{"compound": "YTaO4", "space_group": "P-4m2", "method": "SevenNet-l3i5 (machine-learned potential)", "lowest optical phonon at the zone centre (negative if imaginary) [cm⁻¹]": -172.3}
{"compound": "cubic Mn4AlLiSe8", "space_group": "F-43m, No. 216", "method": "SevenNet-l3i5 (machine-learned potential)", "remark": "not the ground state", "lowest optical phonon at the zone centre (negative if imaginary) [cm⁻¹]": 63.44}
{"compound": "tetragonal GaBP2", "space_group": "P-4m2, No. 115", "method": "PBEsol", "lowest optical phonon at the zone centre (negative if imaginary) [cm⁻¹]": 164.0}
{"compound": "tetragonal Zr2HfSiO8", "space_group": "P-4m2, No. 115", "method": "PBE", "lowest optical phonon at the zone centre (negative if imaginary) [cm⁻¹]": -227.3}
{"compound": "rhombohedral GeSc2Se2Te2", "space_group": "R3m, No. 160", "method": "rVV10", "lowest optical phonon at the zone centre (negative if imaginary) [cm⁻¹]": 28.21}
{"compound": "orthorhombic NbScLa2", "space_group": "Pmm2, No. 25", "method": "PET-OMat-S (machine-learned potential)", "lowest optical phonon at the zone centre (negative if imaginary) [cm⁻¹]": 25.84}
{"compound": "B6P", "space_group": "R-3m", "system": "at 3 GPa", "experiment": "B6P (R-3m) at ambient pressure: refractive index = 2.8 (at 589 nm, in the basal plane, 300 K)", "method": "PBE", "lowest optical phonon at the zone centre (negative if imaginary) [cm⁻¹]": 329.2, "mean electronic relative permittivity": 7.532, "long-wavelength refractive index (mean over directions)": 2.744, "birefringence (extraordinary less ordinary index)": -0.002}
{"compound": "C", "system": "sheet", "method": "PBE+D3(BJ)", "lowest optical phonon at the zone centre (negative if imaginary) [cm⁻¹]": 866.1}
{"compound": "monoclinic ZnMgO2", "space_group": "Cm, No. 8", "method": "PBEsol", "lowest optical phonon at the zone centre (negative if imaginary) [cm⁻¹]": 106.3}
{"compound": "tetragonal ZnCdMg2O4", "space_group": "P4mm, No. 99", "method": "RPBE", "lowest optical phonon at the zone centre (negative if imaginary) [cm⁻¹]": 103.3}
{"compound": "BiInSb2Te6", "space_group": "R3m", "method": "LDA", "lowest optical phonon at the zone centre (negative if imaginary) [cm⁻¹]": 23.05}
{"compound": "cubic BAs", "space_group": "F-43m", "system": "+1% biaxial strain in the (001) plane, other dimensions held", "method": "PBE", "lowest optical phonon at the zone centre (negative if imaginary) [cm⁻¹]": 664.9, "mean electronic relative permittivity": 9.961}
{"compound": "tetragonal ScSnSbS4", "space_group": "I-4m2, No. 119", "method": "PET-OMAD-S (machine-learned potential)", "lowest optical phonon at the zone centre (negative if imaginary) [cm⁻¹]": -63.30}
{"compound": "CaPI", "space_group": "Fmmm", "method": "PET-OMat-S (machine-learned potential)", "lowest optical phonon at the zone centre (negative if imaginary) [cm⁻¹]": -62.02}
{"compound": "InBiSTe2", "system": "sheet", "method": "PET-OMAD-S (machine-learned potential)", "lowest optical phonon at the zone centre (negative if imaginary) [cm⁻¹]": 27.34}
{"compound": "beta-tin Si", "space_group": "I41/amd", "method": "PET-OMAD-S (machine-learned potential)", "lowest optical phonon at the zone centre (negative if imaginary) [cm⁻¹]": 140.6}